(100) LiF surface, ligand transfer F* + BF2Cl → Cl* + BF3, which hands Cl to a top Li atom (originally bonded to 5 F), A = 1.18 nm² per surface cell by r2SCAN+rVV10 (remark: the product has a lower form) → length of the new Cl-Li bond in the product 2.31 Å
a 6-atom Sb cluster on TiN(111), with a full layer of F in the places of the next N, unreacted with the surface by RPBE (remark: the same calculation in r2SCAN+rVV10 missed its lab check; an idealized termination) → energy of the heaped or upright form less the flat-lying form -1.46 eV
reaction Rh(CH2CHCHCH2)(Cp)* → Rh(CH2CHCHCH)(Cp)* + H* on Rh(100) by r2SCAN+rVV10//rev-vdW-DF2 (remark: the same calculation in rev-vdW-DF2 missed its lab check; it probably has a faster way to split) → energy of the transition state relative to the gas-phase reactant -3.93 eV
gas-phase dissociation LaCl3(PMe3) → LaCl2(PMe3) + Cl by r2SCAN-D4//ωB97X-D3(BJ) (remark: not checked against measurements) → bond dissociation energy at 0 K 5.54 eV
wurtzite gallium nitride, Mn substituting for Ga next to Ca substituting for Ga, charge 0, spin 3/2, about Cs symmetry, nucleus: Mn with 4 N at 1.77 to 1.93 Å, part of the defect and with the most spin by PBEsol on HSE06 geometries (remark: not checked against measurements) → quadrupole coupling eQVzz/h of ⁵⁵Mn 65.4 MHz
alpha-quartz silica, H interstitial next to an O vacancy defect, spin-polarized, total moment 1 μB at charge state 0 and 0 μB at charge state -1, not the lowest-energy structure but a metastable one at charge state 0 by DD-r2SCAN (remark: one charge is never the lowest (negative U)) → transition level above valence band (0/-1) 7.10 eV, transition level below conduction band (0/-1) 3.48 eV
amorphous Ga2O3, Ga atom (with a share of the trapped electrons; neighbours O at 2.11, 2.17 and 2.18 Å; nearest metal Ga at 3.08 Å; 3.15 Å from the defect) at interstitial H (charge -1; as a hydroxyl; nearest metals Ga at 2.5 Å, Ga at 2.6 Å, Ga at 2.9 Å, Ga at 3.2 Å and Ga at 3.2 Å) by HSE06 on r2SCAN geometries (remark: such values missed their lab check; a learned potential made the glass; it may ionize in a larger cell; metals trap two of the electrons) → quadrupole coupling C_Q of ⁷¹Ga 9.9 MHz, field-gradient asymmetry η 0.81
hafnium oxide (Pca21, no. 29), Y substituting for Hf next to Ta substituting for Hf, global-minimum configuration found for each charge state by DD-r2SCAN (remark: not checked against measurements) → relaxation volume (charge +1, Fermi level at the valence band top) 4.2 Å³, relaxation volume (charge +1, Fermi level at the conduction band bottom) 6.0 Å³
otherwise H-covered Si(110), band of the Si-H stretch of SiH bonded to Ge and two Si (one mode per cell) at the reacting site after the step GeH4(g) → GeH3* + H* (at two bonded surface atoms (bare Ge and bare Ge)), 1.3 nm² cell by rev-vdW-DF2 (remark: the product may have lower forms) → mean length of the stretching bonds 1.508 Å
amorphous In-Zn mixed oxide with a molar In-to-Zn ratio of 1:2, O atom (bonded to 4 Zn; to 5 Zn without the defect; 3.21 Å from the defect) at interstitial H (charge -1; as a hydroxyl; nearest metals Zn at 2.2 Å, Zn at 2.2 Å, Zn at 2.6 Å, In at 2.7 Å and In at 2.9 Å) by LAK on r2SCAN geometries (remark: such values missed their lab check; a learned potential made the glass; it may ionize in a larger cell; metals trap two of the electrons, and in HSE06 such forms are almost never as stable as charge +1) → quadrupole coupling C_Q of ¹⁷O 2.33 MHz
Bi2Te3 (R-3m), cleavage on the (0001) plane, tetradymite structure, cut between atomic planes 2.97 Å apart, with Te outermost on both sides by optB88-vdW on rescaled r2SCAN+rVV10 geometries (remark: not checked against measurements) → relaxed work of separation (both faces together, in the 1×1 cell) 0.329 J/m², rigid work of separation (both faces together, unrelaxed) 0.329 J/m², peak traction (in rigid separation, estimated at r2SCAN+rVV10's peak opening) 1.24 GPa
O vacancy with added H and F near the interface of orthorhombic Hf0.5Zr0.5O2(100) on amorphous SiO2, 0.7 Å from interface 1, on the orthorhombic Hf0.5Zr0.5O2 side by HISS (remark: one site in one model; a lower state of another sort isn't counted; not checked against measurements) → binding energy (positive if bound) relative to a free H atom and a free F atom (charge +2 before and after) 8.37 eV, binding energy (positive if bound) relative to a free H atom and a free F atom (Fermi level at the VBM of orthorhombic Hf0.5Zr0.5O2) 8.37 eV, binding energy (positive if bound) relative to a free H atom and a free F atom (Fermi level at mid-gap of orthorhombic Hf0.5Zr0.5O2) 8.37 eV
clean Cu(100) single-crystal surface, ordered monolayer of the amine C10H6F17N (R-NH2 → RNH2*, R = 1H,1H,2H,2H-perfluorodecyl), 3.16 molecules per square nanometre, with 1 in the computational cell by rev-vdW-DF2 (remark: this kind of calculation missed its lab check; such changes were mostly too negative) → change in work function on coating -0.79 eV
the reactant complex of the gas-phase protolysis Sn(CH3O)(CH3)3 + CH3OH → Sn(CH3O)2(CH3)2 + CH4, singlet by ωB97X-D3(BJ) → Sn-C distance (bond that the reaction breaks) 2.12 Å, Sn-C Mayer bond order (bond that the reaction breaks) 1.07, H-O distance (bond that the reaction breaks) 0.98 Å, H-O Mayer bond order (bond that the reaction breaks) 0.92, Sn-O distance (bond that the reaction forms) 3.30 Å, Sn-O Mayer bond order (bond that the reaction forms) 0.07
aqueous [Y(C6H4O7)(H2O)5]⁻, dodecahedral, singlet, ligand bound by 1 alcohol O and 2 carboxyl O; ligand, in any protonation state: citrate by ωB97M-V/SMD//B3LYP-D4 with no outer waters → HOMO energy -8.820 eV, LUMO energy (may be a diffuse state) 0.546 eV, continuum solvation energy -628.1 kJ/mol, dipole moment (about the center of mass) 36.93 D
the fourth intermediate in the aqueous cleavage of the Si-N bond of Si(NH2)2(OH)-NHSiH3 (a cluster model of silicon nitride) by H3PO4, 3 further explicit waters, etchant at 1 mol/L, associative path; at this point: adduct by B3LYP-D4/C-PCM → Si-N distance (bond to the leaving group) 1.938 Å
amorphous In-Zn mixed oxide with a molar In-to-Zn ratio of 5:1, Zn atom (bonded to 4 O; 2.97 Å from the defect) at an O vacancy holding two H (charge 0; as two H on metals; the missing O was bonded to 2 In and 1 Zn; nearest metals Zn at 2.0 Å, In at 2.2 Å, In at 2.5 Å, Zn at 2.7 Å and In at 3.5 Å) by DFT-r2SCAN (remark: not checked against measurements; a learned potential made the glass; includes a lasting rearrangement of the glass; with the core hole its sign may differ) → initial-state Zn 1s binding-energy shift (relative to its element's mean in the defect-free film) -0.14 eV, initial-state Zn 1s binding-energy shift (relative to the same atom without the defect) -0.34 eV
SnO2 with an amorphous structure, reaction Sn-O + HCl → Sn-Cl + H-O of one molecule with one Sn-O bond, one bond chosen for a low-lying TS, d(Sn–O) = 2.05 Å, ∠Sn–O–Sn = 106° and 126° from this bond, 5 O on the attacked Sn, 3 Sn on the leaving O by r2SCAN on r2SCAN+rVV10 geometries (remark: the same calculation in r2SCAN+rVV10 missed its lab check on reaction energies; a learned potential made the glass; other bonds change too; the search is unsure in glasses with a metal; the molecule falls apart with no barrier; the attacked bond doesn't fully break) → reaction energy (from the free gas and the empty glass, negative if favourable) 0.66 eV
Re_4 cluster on the clean wurtzite ZnO(10-10) surface, most stable flat-lying geometry by r2SCAN+rVV10 → shortest Re-Re distance within the cluster 2.20 Å, shortest distance to a surface O atom 2.00 Å, net Bader charge on the cluster 1.40 e, net Hirshfeld spin moment on the cluster 0.0 μB, adhesion energy against the free cluster frozen in this shape (positive if bound) 7.69 eV
clean AlN(10-10) surface, ordered monolayer of the amine C4H11N (R-NH2 → RNH2*, R = butyl) by r2SCAN+rVV10 on rev-vdW-DF2 geometries (remark: this kind of calculation missed its lab check; at one density or more, protons moved, so the layer isn't quite the equation's product) → packing density with the lowest energy per molecule (out of 2.59, 3.24 and 4.32) 2.59 molecules/nm²
an In dangling bond (backed by two P and one O) near the interface of Al2O3 on In-terminated InP(001), 0.4 Å into the InP from interface 2, the lower cation-terminated (001) face of InP against Al2O3, total charge +1, reaction: In-H → bare In + H in a nearby bond by DFT-HSE06 (remark: one path at one site in one model; the atom ends bonded to another, not bare; the bonds that change differ from those named; the products have a lower arrangement; not checked against measurements) → reverse barrier 0.60 eV
inward diffusion of C on N-terminated ε-TaN (10-11), carbon at 1.2 atoms per nm², moving from its lowest energy minimum at depths up to 2.15 Å to its lowest at depths of 2.15 to 4.3 Å by BEEF-vdW on rescaled rev-vdW-DF2 geometries (remark: not checked against measurements; a host atom moved far off its site; metastable, as a structure with a displaced host atom lies lower; the saddle leads to a state with a displaced host atom; not the effective barrier, as the route passes a lower minimum that would trap the atom) → energy of the saddle point relative to the starting site (without zero-point energy) 2.86 eV
reaction Hf(CH3O)(MeCp)* → Hf(MeCp)* + CH3O* on Si-terminated HfSi(210) (axes b < c < a) by harmonic transition-state theory on RPBE//rev-vdW-DF2 → log10 of the forward rate constant in s⁻¹ (200 °C) -3.2, log10 of the forward rate constant in s⁻¹ (300 °C) -0.3, log10 of the forward rate constant in s⁻¹ (400 °C) 1.7, log10 of the backward rate constant in s⁻¹ (300 °C, per site at unit coverages) 5.1
the gas-phase reaction Cu(nacnac)(CNMe) → Cu(nacnac) + CNMe, CNMe: methyl isocyanide, nacnac: N,N'-dimethyl-2,4-pentanediiminato by a collision-limit estimate on ωB97M(2)//PBE0-D3(BJ) (remark: not checked against measurements) → log10 of an upper bound on the high-pressure rate constant in s⁻¹ (200 °C) -0.3, log10 of an upper bound on the high-pressure rate constant in s⁻¹ (300 °C) 2.8